{"compound": "ordered W0.5Mo0.5S2", "system": "two-dimensional crystal, biaxially strained in plane by +1%", "method": "HSE06@PBE", "calculated smallest direct gap [eV]": 2.168}
{"compound": "tetragonal Ge2InTaO6", "space_group": "P4/mmm, No. 123", "method": "r2SCAN+rVV10", "remark": "doubtful", "hole mass (harmonic mean over directions) [m_e]": 0.746}